Calculated properties

## Sc3Cr2Mn7 (C2)
DFT (r2SCAN) results
largest local spin moment inside an integration sphere: 3.55 μB

## ZrNiZn2 (Cmcm)
DFT (r2SCAN) results
density of electronic states at ε_F: 0.60 per eV per atom

## VRh4Pt3 (I4/mmm)
DFT (r2SCAN) results
(ρλ)_max (worst transport axis): 15.2 ×10⁻¹⁶ Ω m²

## C15 GdRh2
DFT (r2SCAN) results
Re ε_r at 633 nm wavelength: -16
optical dielectric constant (imaginary part, 633 nm): 28

## Na2NpI6 (R-3)
r²SCAN+rVV10 results
average volume of sodium atoms by Bader partitioning: 10.0 Å^3
average volume of neptunium atoms by Bader partitioning: 21.2 Å^3
average volume of iodine atoms by Bader partitioning: 51.8 Å^3

## TaNb6Sb (Pm-3)
DFT (r2SCAN) results
Drude plasma frequency: 1.93 eV
root mean square (RMS) electron velocity on the Fermi surface: 2.49 ×10⁵ m/s
product of electrical resistivity ρ and carrier mean free path λ: 36.1 ×10⁻¹⁶ Ω m²

## Mo6SbS8 (R-3)
DFT (r2SCAN) results
per-atom electron population of the occupied Mo(4d) states: 5.2
occupied Mo 4d band centre relative to E_F: -2.64 eV
per-atom electron population of the occupied Sb(5s) states: 1.9
occupied Sb 5s band centre relative to E_F: -8.80 eV
per-atom electron population of the occupied Sb(5p) states: 2.3
per-atom electron population of the occupied S(3p) states: 4.5

## VW5Cr4 (P4/mmm)
DFT (r2SCAN) results
mean imaginary part of the interband dielectric function from 800 to 2500 nm: 48